ordered Ni3In0.5Al0.25Ga0.25 [I4/mmm, tetragonal] by DFT-PBEsol -> magnetic moment per atom 0.17 Bohr magnetons per atom